Calculated properties

compound & symmetry & functional & mean atomic volume [Å^3/atom] \\
\hline
rhombohedral Sr$_6$ScAl(BO$_3$)$_6$ & R$\bar{3}$ & r²SCAN & 11.8 \\
Sr3CdO4 & Pm-3m & r²SCANh & 16.0 \\
SrY2Se4 & Pnma & r²SCAN & 27.9 \\
MnSnSb & Fmmm & r²SCAN & 21.7 \\
orthorhombic MgMnO$_4$ & Cmcm & r²SCAN & 11.9 \\
monoclinic BaSn$_2$Bi & Cm & GGA-PBEsol & 31.1 \\
La2I3Cl3 & Cm & r²SCAN & 34.7 \\
triclinic LuMoO$_4$ & P$\bar{1}$ & r²SCAN & 12.5 \\
orthorhombic PtGeS & Pca2$_1$ & HSE & 16.9 \\
hexagonal CA6 (CaAl$_{12}$O$_{19}$) & P6$_3$mc & r²SCAN & 9.2 \\
La2BiO2 & I4/mmm & r²SCAN+rVV10 & 23.3 \\
monoclinic BaCrTeO$_6$ & C2 & r²SCAN & 14.8 \\
Ti5Ru & C2/m & r²SCAN & 16.2 \\
Nd2RhAg & P21/m & r²SCAN & 24.8 \\
cubic Pd$_7$Te & Fm$\bar{3}$m & r²SCAN & 15.7 \\
monoclinic La$_2$PtSi$_2$ & C2/m & r²SCAN & 23.3 \\